Task: estimate the HSE03 result for orthorhombic Ti2CO6 (space group C222).
Answer: calculated band gap 4.37 eV

Q: What does PBEsol0 give for P substituting for O (site 4 of 5) in TiSiO4 (space group C2) (1 in 24)?
A: The calculated widest gap near the Fermi level is 3.412 eV, the calculated gap between filled and empty levels is 3.412 eV, the net spin moment of the cell is 1 μB and the largest spin moment on one atom is 0.380 μB.

Q: What does TPSS give for Ga at the Si position (site 3 of 3) in orthorhombic GeSi3 (space group Pmma) (1-in-24 replacement) (remark: doubtful: it includes the strain energy of another functional's geometry)?
A: The substitution energy is 0.65 eV.

Q: What does GGA-PBE give for the (100) surface of tetragonal WPt3 (space group I4/mmm) (3.9 Å thin film)?
A: The work function is 5.50 eV.

Q: What does PBE+D3 give for the (11-20) surface of trigonal Zn4S3Se (space group P3m1) (3.8 Å thin film)?
A: The calculated band gap is 3.15 eV.

Q: What does CHGNet 0.3.0 (machine-learned potential) give for monoclinic Sc4AlInN6 (space group C2/m)?
A: The volume is 11.2 Å³/atom.

Task: estimate the r²SCAN result for the (111) surface of ThTl3 (space group Pm-3m) (5.5 Å film).
Answer: work function 3.55 eV

Q: What does GGA-PBEsol give for a neutral Zn monovacancy (site 5 of 5) in trigonal MgZn5S4Te2 (space group P3m1) (supercell size: 36 atoms) (remark: doubtful)?
A: The net spin moment of the cell is 0.262 μB and the largest spin moment on one atom is 0.045 μB.

Q: What does GGA-PBE give for HfZr2N4 (space group Imma)?
A: The calculated band gap is 0.66 eV.

Q: What does GFN1-xTB (tight binding) give for monoclinic Ge3Si4 (space group Cm)?
A: The calculated widest gap near the Fermi level is 0.322 eV and the calculated gap between filled and empty levels is 0.322 eV.

Task: estimate the GGA-PBEsol result for neutral Hf on the Ti site (site 2 of 2) in monoclinic HfTi2WSi8 (space group Pm) (24 atoms per supercell, pure elements as reference) (remark: doubtful: it includes the strain energy of another functional's geometry).
Answer: formation energy 0.20 eV

Q: What does LDA give for a sheet of orthorhombic indium(I) iodide (InI) (space group Cmcm) (2-layer)?
A: The electron affinity is 3.29 eV.

Q: What does GGA-PBEsol give for the (11-20) surface of In4NP2As (space group R3m) (6.1 Å film)?
A: The surface energy is 0.59 J/m2.

Q: What does MACE-MPA-0 (machine-learned potential) give for the (100) surface of monoclinic Co6Pd (space group C2/m) (11.8 Å thin film)?
A: The surface energy is 2.48 J/m2.

Task: estimate the GGA-PBEsol result for cubic AgIr3 (space group Pm-3m).
Answer: formation energy 0.48 eV/atom

Q: What does r²SCAN give for a sheet of monoclinic WMoO6 (space group Pm) (2-layer) (remark: doubtful)?
A: The electron affinity is 6.98 eV.